Simulation summary

With r2SCAN+SOC, we obtain for GdMnSi (P4/nmm) (-1% biaxial strain in the (100) plane) a calculated band gap of 0.00 eV. With MACE-MPA-0 (machine-learned potential), we obtain for SrAuS2 (R-3m) a bulk modulus of 18 GPa.